compound, space group, case, functional, remark, substitution energy [eV]
CoNi2Zn, "I4/mmm, #139", "platinum incorporated on the cobalt sublattice, 1 in every 8 substituted", MACE-MPA-0 (machine-learned potential), -, -0.56
YLuO3, "Cm, #8", "barium incorporated on the lutetium sublattice (site 2 of 3), 1 in every 6 substituted", DFT (PBEsol), -, 4.91
NaCl-type indium monotelluride, -, "strontium incorporated on the indium sublattice, 1 in every 16 substituted", DFT (PBEsol), -, -2.11
CuZn2GaTe4, "I-42m, #121", "bromine incorporated on the tellurium sublattice, 1 in every 16 substituted", DFT (r2SCAN), -, 0.69
skutterudite BaRu4Sb12, -, "nickel incorporated on the ruthenium sublattice, 1 in every 8 substituted", DFT (r2SCAN), -, -0.29
Y2NiZn, "Fm-3m, #225", "cobalt incorporated on the nickel sublattice, 1 in every 8 substituted", hybrid DFT (HSE06), -, 0.98
sillimanite (Al2SiO5), "Pnma, #62", "copper incorporated on the aluminum sublattice (6-fold site), 1 in every 8 substituted", DFT (PBEsol), -, 7.55
AgIn5S4Se4, P-42m, "As substituting for Se, 1 in 8", DFT (PBEsol), -, 1.32
SrPd4Si, "Pmma, #51", "barium incorporated on the strontium sublattice, 1 in every 4 substituted", r²SCAN+SOC, -, 0.36
Nb3WMn8, "P3m1, #156", "copper incorporated on the manganese sublattice (site 2 of 4), 1 in every 24 substituted", WC, doubtful: it includes the strain energy of another functional's geometry, 0.60
BaPt3, R-3m, "Sr substituting for Ba, 1 in 8", DFT (r2SCAN), -, 0.19
Ti3GeN2, "P6_3/mmc, #194", "carbon incorporated on the nitrogen sublattice, 1 in every 16 substituted", DFT (PBEsol), -, 1.73
Zr5FeSb3, P63/mcm, "Sn substituting for Sb, 1 in 12", PET-OMat-S (machine-learned potential), -, 0.24
GaPO2S2, "P1, #1", "iodine incorporated on the sulfur sublattice (site 1 of 2), 1 in every 12 substituted", DFT (PBEsol), -, 1.76
Mn2CoAl, F-43m, "W substituting for Mn (next to 4 Co and 4 Mn), 1 in 16", PET-OMat-S (machine-learned potential), -, -0.09
Co4NiCu, "R3, #146", "aluminum incorporated on the cobalt sublattice (next to 6 Co, 3 Cu and 3 Ni), 1 in every 16 substituted", DFT (PBEsol), -, -1.07
LiCo6Ge6, "P-31m, #162", "aluminum incorporated on the germanium sublattice (site 3 of 3), 1 in every 18 substituted", SevenNet-0 (machine-learned potential), -, -0.44
HfPd6Al, "P4/mmm, #123", "tantalum incorporated on the hafnium sublattice, 1 in every 4 substituted", DFT (PBEsol), -, 1.13
Au4CuInSn6, R3, "Pt substituting for Au (site 1 of 4), 1 in 8", DFT (PBEsol), -, -0.82
In3GaAs4, "P-4m2, #115", "tin incorporated on the indium sublattice (site 3 of 3), 1 in every 12 substituted", SG4, doubtful, 0.60
Sc2HfN2, R-3m, "Y substituting for Sc, 1 in 14", SevenNet-0 (machine-learned potential), -, 0.55
MgYZn4, "P6/mmm, #191", "tin incorporated on the magnesium sublattice, 1 in every 6 substituted", r²SCAN-L, doubtful: it includes the strain energy of another functional's geometry, 0.41
SrCa2Cu2, "P4/mbm, #127", "sodium incorporated on the strontium sublattice, 1 in every 6 substituted", r²SCAN+D4, -, 0.15
Ga2AsSb, "Pmn2_1, #31", "germanium incorporated on the gallium sublattice (site 3 of 4), 1 in every 16 substituted", DFT (r2SCAN), doubtful, 1.40
Ta2GaC MAX phase, -, "cobalt incorporated on the tantalum sublattice, 1 in every 16 substituted", DFT (LDA), doubtful: it includes the strain energy of another functional's geometry, 1.91
La3CuSiS7, "P6_3, #173", "chlorine incorporated on the sulfur sublattice (site 3 of 3), 1 in every 28 substituted", DFT (r2SCAN), -, 1.01
CdAs2, I4122, "V substituting for Cd, 1 in 16", DFT (PBEsol), -, 1.42
Zr6FeSb2, P31m, "Sc substituting for Zr (14-fold site), 1 in 18", SevenNet-l3i5 (machine-learned potential), -, 0.12
Ag2HgGeS4, "I-42m, #121", "phosphorus incorporated on the sulfur sublattice, 1 in every 16 substituted", hybrid DFT (HSE06), doubtful: it includes the strain energy of another functional's geometry, 1.61
NaBGeO4, "I-4, #82", "zinc incorporated on the sodium sublattice, 1 in every 8 substituted", DFT (r2SCAN), -, 4.02
HfZrCr4, "F-43m, #216", "molybdenum incorporated on the chromium sublattice, 1 in every 16 substituted", DFT (PBEsol), -, -0.01
Ba3Si2As4, "C2/c, #15", "antimony incorporated on the arsenic sublattice (next to 2 Si), 1 in every 16 substituted", DFT (r2SCAN), -, 0.62